elementary step NHN* + * → NH* + N* on Ir(100) | rev-vdW-DF2 | length of the breaking N-N bond at the TS 1.95 Å | transition-state imaginary-mode wavenumber with immobile slab atoms, sign dropped 459 1/cm | net adsorbate charge at the transition state from Bader analysis -0.94 e | ZPE(TS) − ZPE(reactant state) -0.07 eV
elementary step (CH3)2NNH2* → N(CH3)2* + NH2* on Ru(0001) at an Cl precoverage of 5.9 nm⁻², 1.02 nm² cell | rev-vdW-DF2 | length of the breaking N-N bond at the TS 2.04 Å | transition-state imaginary-mode wavenumber with immobile slab atoms, sign dropped 254 1/cm | net adsorbate charge at the transition state from Bader analysis -0.08 e | ZPE(TS) − ZPE(reactant state) -0.08 eV